Crystal; Symmetry; Theory; avg. NN distance at the Te site (3 neighbors) [angstrom]
WMo2VTeO7; Cm; PBE+D3(BJ); 2.784